Calculated properties

When monoclinic AgAu₂Sc₂InO₆ (space group No. 12) is calculated with r2SCAN meta-GGA, the theoretical density is 7.86 g/cm³, the formation energy with respect to competing phases is 17 meV/atom and the cohesive energy is 5.14 eV atom⁻¹.

When Sm2Te3 (space group Pnma) is calculated with r2SCAN meta-GGA, the theoretical density is 7.10 g/cm³ and the formation energy with respect to competing phases is -59 meV/atom. In the lab, Sm2Te3 (Pnma) shows a density of 7.31 g/cm³ (orthorhombic).

We ran DFT (PBEsol) on hexagonal KBaMg₂AgAs₃ (space group No. 186) and found that its theoretical density is 4.33 g/cm³, its formation energy with respect to competing phases is 76 meV/atom and its DOS(EF) is 0.38 per eV per atom.

When La2SiO4Te (space group Pbcm) is calculated with r2SCAN meta-GGA, the theoretical density is 6.12 g/cm³, the formation energy with respect to competing phases is -30 meV/atom and the cohesive energy is 6.51 eV atom⁻¹.

When monoclinic Li₂SrCaGa₂N₄ (space group No. 14) is calculated with r2SCAN meta-GGA, the theoretical density is 4.52 g/cm³, the formation energy with respect to competing phases is 10 meV/atom and the cohesive energy is 3.98 eV atom⁻¹.

We ran r2SCAN meta-GGA on rhombohedral MgCdS₂ (space group No. 155) and found that its theoretical density is 2.82 g/cm³, its formation energy with respect to competing phases is 119 meV/atom and its cohesive energy is 3.29 eV atom⁻¹.

We ran r2SCAN meta-GGA on monoclinic Ba₁₆GdSc₁₅O₄₀ (space group No. 6) and found that its theoretical density is 5.35 g/cm³, its formation energy with respect to competing phases is 25 meV/atom and its cohesive energy is 6.34 eV atom⁻¹.

When orthorhombic Zr₅In₇Al₅Sn₃ (space group No. 22) is calculated with DFT-LDA, the theoretical density is 7.40 g/cm³, the formation energy with respect to competing phases is 48 meV/atom and the DOS(EF) is 0.23 per eV per atom.

When rutile (TiO₂) is calculated with r2SCAN+rVV10, the theoretical density is 4.28 g/cm³ and the cohesive energy is 6.91 eV atom⁻¹. As measured, it has a density of 4.2 g/cm³ (rutile, 293 K) and a cohesive energy of 6.63 eV per atom (rutile).

When rhombohedral Li₂Ti₅B₁₂ (space group No. 166) is calculated with r2SCAN+rVV10, the theoretical density is 3.68 g/cm³, the cohesive energy is 6.38 eV atom⁻¹ and the DOS(EF) is 0.079 per eV per atom.

When Ca2Ni5O12 (space group P-1) is calculated with r2SCAN+U+rVV10, the theoretical density is 4.45 g/cm³ and the formation energy with respect to competing phases is 74 meV/atom.

We ran r2SCAN+rVV10 on CaNb2Se4 (space group Pbcm) and found that its theoretical density is 5.71 g/cm³, its formation energy with respect to competing phases is 27 meV/atom and its cohesive energy is 5.18 eV atom⁻¹.

When cubic CsK₇ (space group No. 225) is calculated with r2SCAN meta-GGA, the theoretical density is 1.03 g/cm³, the formation energy with respect to competing phases is 11 meV/atom, the cohesive energy is 0.82 eV atom⁻¹ and the DOS(EF) is 0.87 per eV per atom.

When orthorhombic CaTiV₂O₇ (space group No. 62) is calculated with r2SCAN+U, the theoretical density is 3.49 g/cm³ and the formation energy with respect to competing phases is 40 meV/atom.

When trigonal YMnBi₂ (space group No. 164) is calculated with r2SCAN meta-GGA, the theoretical density is 8.28 g/cm³, the formation energy with respect to competing phases is 104 meV/atom, the cohesive energy is 3.46 eV atom⁻¹ and the DOS(EF) is 0.43 per eV per atom.

When MoIrPd (space group P2/m) is calculated with r2SCAN meta-GGA, the theoretical density is 14.75 g/cm³, the formation energy with respect to competing phases is 35 meV/atom, the cohesive energy is 5.83 eV atom⁻¹ and the DOS(EF) is 0.79 per eV per atom.